| formula | case | theory | ∠(F–Ta–N)_max [°] |
|---|---|---|---|
| gaseous TaF5(NHMe2) | name: (dimethylamine)pentafluorotantalum | ωB97X-D3(BJ) | 176 |
| gaseous Ta(NEt)F3⁻ | doublet, anion of: (ethylimido)trifluorotantalum | ωB97X-D3(BJ) | 135 |